Simulation summary

crystal & space group & case & theory & remark & result & measured \\
\hline
CaC$_{2}$-III & - & substitutional Ge impurity at the C site (GeC) (4-fold site), 1/48 substitution & MACE-MPA-0 (machine-learned potential) & - & substitution energy 2.5 eV & - \\
Ca$_{4}$IrCu & C2/c, #15 & (001) surface plane, film thickness 5.3 Å & vdW-DF3-opt1 & doubtful: it includes the strain energy of another functional's geometry & E$_{surf}$ 0.6 J/m² & - \\
HfZrV$_{2}$Se$_{8}$ & C2/m, #12 & atomically thin sheet, 2 layers thick & HSE12s & - & net magnetic moment μ 0.2 μB per atom & - \\
Ni$_{2}$CuSn$_{4}$ & R$\bar{3}$m, #166 & (10$\bar{1}$1) surface plane, film thickness 10.7 Å & LDA & - & work function Φ 4.4 eV & - \\
Bi2Sb2SeTe5 & C2/m & neutral Sb-on-Te antisite (next to 3 Bi), 40-atom cell, from the pure elements & rVV10 & - & E$_{f}$ 0.8 eV & - \\
LiCuRuBr$_{6}$ & R3, #146 & - & rev-vdW-DF2 & - & density 5.005 g/cm^3; average nearest-neighbor distance 2.533 Å; lattice parameter a 6.478 Å; cell parameter along the c axis 17.83 Å; mean separation ⟨d⟩ between lithium and its 6 closest neighbors 2.660 Å; mean separation ⟨d⟩ between copper and its 6 closest neighbors 2.605 Å & - \\
AgCu$_{8}$In$_{3}$ & P3m1, #156 & neutral Cu-site vacancy (VCu) (site 4 of 4), supercell of 36 atoms & HSE03 & - & N(E) within ~0.4 eV of E$_{F}$ 0.274 states/eV per atom & - \\
LiC$_{2}$HO$_{2}$ & P$\bar{1}$, #2 & (010) surface plane, film thickness 9.4 Å & vdW-DF-C09 & - & IP 6.4 eV & - \\
Ba$_{2}$SrZr$_{2}$PbO$_{9}$ & P$\bar{3}$m1, #164 & - & mBEEF & doubtful: the cell and its end members may not have kept one structure & mixing energy relative to Ba$_{3}$Zr$_{2}$PbO$_{9}$ and Sr$_{3}$Zr$_{2}$PbO$_{9}$ in the P$\bar{3}$m1 structure 0.093 meV atom⁻¹ & - \\
Pb$_{8}$S$_{4}$Se$_{3}$Te & P$\bar{1}$, #2 & neutral Pb-site vacancy (VPb) (site 3 of 4), 32-atom cell, μ$_{i}$ = μ$_{i}$(pure element) & SCAN+rVV10 & doubtful: it includes the strain energy of another functional's geometry & E$_{f}$ 2.5 eV & - \\
anti-CdI2-type Ti$_{2}$O & - & - & r2SCAN & - & lattice parameter a 2.952 Å; cell parameter along the c axis 4.813 Å & a = 2.959, c = 4.845 Å (hexagonal) \\
BaPdIn & C2/m, #12 & (110) surface plane, film thickness 8.8 Å & HSE06 & - & calculated E$_{g}$ 0.0 eV & - \\